First-principles data

At the DFT (r2SCAN) level, triclinic Cs$_{4}$O$_{8}$P$_{2}$Pd in P-1, triclinic shows an electron effective mass at 12° from [10−1] of 16 mₑ.